Simulation summary

[DFT (r2SCAN)] tetragonal CuO in P4_2/mmc: DOS within ~0.2 eV of EF = 0.554 states/eV per atom, Fermi-surface average of vF = 2.952 10⁵ m/s
[MS0] Ba2IrZnN in P4/mmm: DOS within ~0.2 eV of EF = 0.430 states/eV per atom
[OFR2] orthorhombic W2Mo2Ir3Pt in Cmm2: DOS within ~0.2 eV of EF = 0.530 states/eV per atom
[rSCAN] rock-salt ZrC in Fm-3m, +1% uniaxial strain along [111]: DOS within ~0.2 eV of EF = 0.135 states/eV per atom, strain energy per atom = 1.623 meV/atom, longitudinal stress in uniaxial tension (+) or compression (−) = 4.040 GPa